Calculated properties

| crystal | symmetry | system | method | remark | specific surface energy [J/m2] |
|---|---|---|---|---|---|
| tetragonal Al$_2$Pd$_5$Gd (0 0 1) | I4/mmm | - | r2SCAN | - | 1.56 |
| rhombohedral ZrFeF$_6$ (01$\bar{1}$2) | R$\bar{3}$ | - | r2SCAN | may be polar | 1.01 |
| orthorhombic ReSc$_3$O (1 0 0) | Cmcm | - | r2SCAN | - | 1.32 |
| tetragonal Sn$_3$NaSe$_4$ (1 0 1) | I4/mmm | - | r²SCAN+rVV10 | - | 0.38 |
| LiLa3MnO7 | P21/m | (011) surface | r2SCAN | - | 1.04 |
| cubic CuRu$_4$Ta$_3$ (1 1 0) | Im$\bar{3}$m | - | r2SCAN | - | 2.63 |
| cubic CuLi$_2$Sb (1 1 1) | F$\bar{4}$3m | - | r²SCAN+rVV10 | - | 0.71 |
| Sc5O7 | C2/m | (20-1) surface | r2SCAN | - | 1.25 |
| monoclinic AgTl$_3$Te$_2$ (0 1 1) | P2$_1$/c | - | r²SCAN+rVV10 | - | 0.40 |
| hexagonal Bi$_3$Ba$_5$ (0001) | P6$_3$/mcm | - | r²SCAN+rVV10 | may be polar | 0.54 |
| MgCd3S4 | P-43m | (331) surface | r²SCAN+rVV10 | - | 0.78 |
| orthorhombic AlY$_2$Ge$_3$ (1 0 3) | Pnma | - | r2SCAN | - | 0.94 |
| orthorhombic Sn$_5$Sr$_3$ (2 2 1) | Cmcm | - | r2SCAN | perhaps lowered by a distortion | 0.52 |
| rhombohedral SnAlMo$_3$Nb$_3$ (3$\bar{1}$$\bar{2}$1) | R3 | - | r²SCAN+rVV10 | - | 2.77 |
| tetragonal Cu$_2$AgSbS$_4$ (1 0 1) | I$\bar{4}$2m | - | r2SCAN | - | 0.35 |
| hexagonal TaSc$_3$N$_4$ (10$\bar{1}$1) | P6$_3$/mmc | - | r2SCAN | - | 2.42 |